Calculated properties

| crystal | symmetry | case | method | remark | result |
|---|---|---|---|---|---|
| CrBiMoSb3 | #6 | uniaxially strained by -2.4% along [100] | PW91 | doubtful | energy relative to the unstrained structure 4.216 meV/atom; axial stress under uniaxial loading (tensile positive) -2.155 GPa |
| InGa3Te4 | #156 | uniaxially strained by -0.75% along [1-100] | rVV10 | - | energy relative to the unstrained structure 0.297 meV/atom; axial stress under uniaxial loading (tensile positive) -0.392 GPa |
| FePdCo2 | #139 | +1.2% equibiaxial strain in (001) | CHGNet 0.3.0 (machine-learned potential) | - | energy relative to the unstrained structure 0.253 meV/atom; average in-plane stress (tensile positive) 0.233 GPa |
| β-Ga2O3 | C2/m | -1% uniaxial strain along [010] | PET-OMat-S+D3(BJ) (machine-learned potential) | - | energy relative to the unstrained structure 0.896 meV/atom; axial stress under uniaxial loading (tensile positive) -2.692 GPa |
| NiS | #225 | -1% equibiaxial strain in (001) | CHGNet 0.3.0 (machine-learned potential) | - | energy relative to the unstrained structure 5.786 meV/atom; average in-plane stress (tensile positive) -5.872 GPa |
| HfZrGe2O8 | #82 | uniaxial [110] strain of -1.5%, laterally clamped | MACE-MPA-0 (machine-learned potential) | - | energy relative to the unstrained structure 2.940 meV/atom; axial stress under uniaxial loading (tensile positive) -5.817 GPa |
| B2NP | R3m | +2% biaxial strain in the (0001) plane, other dimensions held | GFN1-xTB (tight binding) | - | energy relative to the unstrained structure 10.82 meV/atom; average in-plane stress (tensile positive) 9.547 GPa |
| CaPb2Zr3O9 | Amm2 | -1% uniaxial strain along [010] | DFT (PBEsol) | - | energy relative to the unstrained structure 0.824 meV/atom; axial stress under uniaxial loading (tensile positive) -1.797 GPa |
| Sr2ZrRuO6 | #12 | uniaxially strained by +1% along [100] | MACE-MPA-0 (machine-learned potential) | - | energy relative to the unstrained structure 0.681 meV/atom; axial stress under uniaxial loading (tensile positive) 1.618 GPa |
| RuNiSi2 | #4 | uniaxially strained by -2% along [001] | MACE-MPA-0 (machine-learned potential) | - | energy relative to the unstrained structure 3.103 meV/atom; axial stress under uniaxial loading (tensile positive) -4.133 GPa |
| CdZn3Se4 | #25 | +3.6% equibiaxial strain in (100) | SevenNet-0 (machine-learned potential) | - | energy relative to the unstrained structure 17.84 meV/atom; average in-plane stress (tensile positive) 3.121 GPa |
| CoNbS4 | - | 2D slab, uniaxially strained by +1.5% along a shortest lattice vector | DFT-LDA | - | energy relative to the unstrained structure 1.583 meV/atom; 2D uniaxial stress σ (positive in tension) 1.248 N/m |
| LiMgAs | #216 | uniaxially strained by -0.75% along [001] | DFT (PBE) | - | energy relative to the unstrained structure 0.303 meV/atom; axial stress under uniaxial loading (tensile positive) -0.632 GPa |
| rutile HfO2 | - | +3.6% biaxial (001) strain at constant perpendicular cell length | DFT (PBE) | - | energy relative to the unstrained structure 40.60 meV/atom; average in-plane stress (tensile positive) 13.29 GPa |
| TaNbW5Mo | #160 | +0.8% equibiaxial strain in (0001) | SevenNet-l3i5 (machine-learned potential) | - | energy relative to the unstrained structure 2.122 meV/atom; average in-plane stress (tensile positive) 2.576 GPa |
| monoclinic Ag2CO3 | - | uniaxial [010] strain of -2.4%, laterally clamped | DFT (PBEsol) | - | energy relative to the unstrained structure 4.183 meV/atom; axial stress under uniaxial loading (tensile positive) -4.211 GPa |